Computed values

Hf₃S₂SeTe₃, neutral selenium-site vacancy (V_Se) in a sheet, 36-atom cell
functional: HSE12
remark: doubtful: the k-mesh, or the interpolation on it, may be too coarse
electron affinity (EA): 4.33 eV

PtTeSe4, neutral Se vacancy (next to 2 Pt and 1 Te) in a sheet, 36-atom cell
functional: SG4
electron affinity (EA): 4.69 eV